Within r²SCAN+rVV10, the reaction Si-C + CH3OH → Si-OCH3 + H-C of one molecule with one Si-C bond in non-crystalline SiBCN with 8 atom % H (represented by Si<sub>28</sub>B<sub>24</sub>N<sub>54</sub>C<sub>8</sub>H<sub>10</sub>) (site selected as typical, Si–C distance 1.9 Å, first shell of 2 N and 2 C for the attacked Si, 2 B and 2 Si for the leaving C, Si–C–neighbor angles 95°, 115°, 130°) (remark: barely checked against measurements; the glass is a bond-switching model; other bonds change too; this glass's gap and easiest reactions may be those of defects; probably about 0.2 eV too low, to judge by coupled cluster on molecules; includes the molecule's move from another atom, where it may react more easily; the attacked bond doesn't fully break) is found to have an activation barrier (from the molecule's lowest state beside the bond) of 2.58 eV.
The etch step (*O)3SiF + H2O(g) → (*O)2SiF(OH) + *OH (H2O breaking the Si-O back bond; once the site has reacted with 1 HF) on α-quartz SiO<sub>2</sub>(0001) (bare, siloxane-bridged surface, no silanols) (simulation cell of 1.44 nm²) was studied in r²SCAN+rVV10 (remark: this method missed its lab check on barriers), where its activation barrier (from the adsorbed state) equals 1.31 eV, its transition-state energy (relative to the separated reactants) equals 0.99 eV, its reverse barrier equals 0.94 eV and its overall barrier (largest rise from any state to a later one) equals 1.31 eV.
Within RPBE//r²SCAN+rVV10, the ligand transfer O* + MoF6 → O-MoF5* + F*, which hands F to a top Mg atom (originally bonded to 5 O) on clean (100) surface of MgO (surface area of 1.41 nm² per cell) (remark: not checked against measurements; a higher saddle may lie on the way; a lower path may exist; the path was followed in a higher electronic state) is found to have an activation barrier (from the adsorbed state) of 1.14 eV and a transition-state energy (relative to the separated reactants) of 0.42 eV.
The reaction Si-C + CH3OH → Si-OCH3 + H-C of one molecule with one Si-C bond in a-SiC:H with 42 at.% H (modeled as Si<sub>40</sub>C<sub>44</sub>H<sub>60</sub>) (at the bond with the most stable TS found) was studied in rev-vdW-DF2 on r²SCAN+rVV10 geometries (remark: barely checked against measurements; the glass is a bond-switching model; probably about 0.2 eV too low, to judge by coupled cluster on molecules; the attacked bond doesn't fully break), where its activation barrier (from the molecule's lowest state beside the bond) equals 1.22 eV.
Within RPBE//r²SCAN+rVV10, the etch step (*Ge)Si(OH)3 + HF(g) + H2O(g) → *GeH + H2O(g) + SiF(OH)3(g) (HF breaking the last Si-Ge back bond, with H2O as the proton's relay) on H-covered Ge(111) with one adatom bound to each topmost Ge (simulation cell of 1.25 nm²) (remark: r2SCAN+rVV10 missed its lab check on barriers) is found to have an activation barrier (from the adsorbed state) of 1.29 eV, a transition-state energy (relative to the separated reactants) of 0.73 eV and a reverse barrier (from the adsorbed products) of 2.08 eV.
The etch step (*N)2(*NH)Si(CH3) + HF(g) → (*N)2(*NH)SiF + CH4(g) (HF replacing CH3) on β-Si3N4(0001) with 6.0 NH2 and 6.0 NH per nm² (1.50 nm² cell) was studied in HSE06-D3(BJ)//r²SCAN+rVV10 (remark: r2SCAN+rVV10 missed its lab check on barriers; a higher saddle may lie on the way), where its activation barrier (from the adsorbed state) equals 2.23 eV, its transition-state energy (relative to the separated reactants) equals 1.51 eV and its reverse barrier (from the adsorbed products) equals 3.34 eV.
The reaction Ge2H5* + H* → GeH2* + GeH4(g) (elimination from an adsorbed fragment; the group's GeH3 leaves with the other site's H, and its Ge atom bonds to that site) at two bonded surface atoms (Si-Ge2H5 and Si-H) on otherwise H-terminated Si(110) (in-plane supercell area of 1.25 nm²) was studied in RPBE//r²SCAN+rVV10 (remark: not checked against measurements; a higher saddle may lie on the way; the saddle covers only part of the step), where its activation barrier equals 2.66 eV and its reverse barrier (from the adsorbed products) equals 1.18 eV.
The reaction Se (adatom) + Si (top layer) → Se (top layer) + Si (adatom) (an adatom's exchange into the top layer) on clean Si0.5Ge0.5(001)-2×1, strained to the lattice of Si (−2.0%) (2.36 nm² cell) was studied in rev-vdW-DF2//r²SCAN+rVV10 (remark: not checked against measurements; its electronic state is in doubt; one random arrangement of the alloy), where its activation barrier equals 1.48 eV and its reverse barrier equals 1.21 eV.